SrFePb2S6 [I-42m] was studied in SevenNet-l3i5 (machine-learned potential), where its lowest zone-center optical phonon frequency (negative if imaginary) equals -188.6 1/cm. ordered CsBr0.75Cl0.25 [Im-3m] was studied in DFT (PBEsol), where its lowest zone-center optical phonon frequency (negative if imaginary) equals 19.74 1/cm, its direction-averaged optical dielectric constant equals 3.134, its mean long-wavelength refractive index equals 1.770 and its Δn (ne − no) equals 0.000.